Computed values

HSE06 gives the polar Pca2₁ phase of Hf$_{0.5}$Zr$_{0.5}$O$_{2}$ with 3.12 cat.% Be and compensating vacancies on 1.56% of O sites (at zero stress, single quasirandom Zr$_{16}$Hf$_{15}$BeO$_{63}$ supercell without domain walls, tensor axes: 1 long axis, 3 along P (P = 0 in fluorite)) (remark: not checked against measurements) a piezoelectric constant e33 of -1.15 C/m², a piezoelectric constant e31 of -1.64 C/m², a piezoelectric constant e32 of -1.43 C/m², a piezoelectric constant e15 of -0.25 C/m² and a piezoelectric constant e24 of 0.58 C/m².
LDA predicts that polar orthorhombic (Pca21) HfO2 with Ca on 3.12% of the cation sites and compensating vacancies on 1.56% of the O sites ((001) film at -2% biaxial strain, one quasi-random Hf31CaO63 cell, single domain, axis 1 the long one and 3 along the polarization as counted from fluorite) (remark: not checked against measurements) has a piezoelectric constant e33 of -0.86 C/m², a piezoelectric constant e31 of -0.51 C/m², a piezoelectric constant e32 of -1.46 C/m², a piezoelectric constant e15 of 0.05 C/m² and a piezoelectric constant e24 of 0.80 C/m².
PBEsol gives wurtzite Al0.67Sc0.33N with Zn on 2.08% of the cation sites and Si on 2.08% of the cation sites (stress-free, one quasi-random Al30Sc16SiZnN48 cell, single domain) (remark: not checked against measurements) a piezoelectric constant e33 of 2.69 C/m², a piezoelectric constant e31 of -0.76 C/m², a piezoelectric constant e15 of -0.26 C/m² and a piezoelectric constant e31,f of a clamped film of -2.65 C/m².
r2SCAN gives polar orthorhombic (Pca2_1) Hf$_{0.5}$Zr$_{0.5}$O$_{2}$, Al on 12.5% of cation sites, Ti on 6.25% of cation sites, compensating O vacancies on 3.12% of O sites (at zero stress, single quasirandom Hf$_{13}$Zr$_{13}$Al$_{4}$Ti$_{2}$O$_{62}$ supercell without domain walls, tensor axes: 1 long axis, 3 along P (P = 0 in fluorite)) (remark: not checked against measurements; the polar phase is strongly distorted; a more distorted form of the stress-free polar phase is lower) a piezoelectric constant e33 of -2.13 C/m², a piezoelectric constant e31 of -2.39 C/m², a piezoelectric constant e32 of -1.35 C/m², a piezoelectric constant e15 of -0.39 C/m² and a piezoelectric constant e24 of 0.23 C/m².
r2SCAN+rVV10 gives wurtzite GaN alloyed with Sr and Hf at 12.5% and 12.5% of the cation sites, respectively (no applied stress, one SQS realization with cell contents Ga$_{36}$Sr$_{6}$Hf$_{6}$N$_{48}$, uniformly poled (one domain)) (remark: not checked against measurements) a piezoelectric constant e33 of 0.94 C/m², a piezoelectric constant e31 of -0.44 C/m², a piezoelectric constant e15 of -0.30 C/m² and a piezoelectric constant e31,f of a clamped film of -0.83 C/m².
PBEsol gives the polar Pca2₁ phase of HfO$_{2}$ with 6.25 cat.% Nd and compensating vacancies on 1.56% of O sites ((111)-oriented film, ε = -2% (biaxial), one Hf$_{30}$Nd$_{2}$O$_{63}$ special quasirandom structure, monodomain, x1 along the long cell axis, x3 along P referenced to fluorite) (remark: not checked against measurements) a piezoelectric constant e33 of -1.45 C/m², a piezoelectric constant e31 of -1.02 C/m², a piezoelectric constant e32 of -1.45 C/m², a piezoelectric constant e15 of 0.00 C/m² and a piezoelectric constant e24 of 0.71 C/m².
r2SCAN predicts that ZrO$_{2}$:(La,Ta) in the polar Pca2₁ phase, on 6.25% and 6.25% of cation sites respectively ((001)-oriented film, ε = -2% (biaxial), one Zr$_{28}$La$_{2}$Ta$_{2}$O$_{64}$ special quasirandom structure, monodomain, x1 along the long cell axis, x3 along P referenced to fluorite) (remark: not checked against measurements) has a piezoelectric constant e33 of -1.00 C/m², a piezoelectric constant e31 of -1.12 C/m², a piezoelectric constant e32 of -1.73 C/m², a piezoelectric constant e15 of -0.07 C/m² and a piezoelectric constant e24 of 0.97 C/m².
LDA gives polar orthorhombic (Pca21) ZrO2 with In on 12.5% of the cation sites and Ta on 12.5% of the cation sites (stress-free, one quasi-random Zr24In4Ta4O64 cell, single domain, axis 1 the long one and 3 along the polarization as counted from fluorite) (remark: not checked against measurements) a piezoelectric constant e33 of -1.87 C/m², a piezoelectric constant e31 of -1.84 C/m², a piezoelectric constant e32 of -1.68 C/m², a piezoelectric constant e15 of -0.24 C/m² and a piezoelectric constant e24 of 0.72 C/m².
PBEsol predicts that ZrO$_{2}$:(Y,Ta) in the polar Pca2₁ phase, on 6.25% and 6.25% of cation sites respectively (at zero stress, single quasirandom Zr$_{28}$Y$_{2}$Ta$_{2}$O$_{64}$ supercell without domain walls, tensor axes: 1 long axis, 3 along P (P = 0 in fluorite)) (remark: not checked against measurements) has a piezoelectric constant e33 of -1.57 C/m², a piezoelectric constant e31 of -1.63 C/m², a piezoelectric constant e32 of -1.74 C/m², a piezoelectric constant e15 of -0.25 C/m² and a piezoelectric constant e24 of 0.80 C/m².
LDA gives wurtzite GaN alloyed with Sr and Zr at 12.5% and 12.5% of the cation sites, respectively (no applied stress, one SQS realization with cell contents Ga$_{36}$Sr$_{6}$Zr$_{6}$N$_{48}$, uniformly poled (one domain)) (remark: not checked against measurements) a piezoelectric constant e33 of 1.06 C/m², a piezoelectric constant e31 of -0.51 C/m², a piezoelectric constant e15 of -0.33 C/m² and a piezoelectric constant e31,f of a clamped film of -0.96 C/m².
LDA gives w-Al$_{0.67}$Sc$_{0.33}$N:Y with Y at 16.7% of cation sites ((0001) layer biaxially strained by -2%, one quasi-random Al$_{24}$Sc$_{16}$Y$_{8}$N$_{48}$ structure, one polar domain) (remark: not checked against measurements) a piezoelectric constant e33 of 2.66 C/m², a piezoelectric constant e31 of -0.87 C/m², a piezoelectric constant e15 of -0.39 C/m² and a piezoelectric constant e31,f of a clamped film of -2.93 C/m².
LDA predicts that wurtzite AlN with Gd on 8.33% of the cation sites ((0001) film at -2% biaxial strain, one quasi-random Al44Gd4N48 cell, single domain) (remark: not checked against measurements) has a piezoelectric constant e33 of 1.35 C/m², a piezoelectric constant e31 of -0.77 C/m², a piezoelectric constant e15 of -0.55 C/m² and a piezoelectric constant e31,f of a clamped film of -1.23 C/m².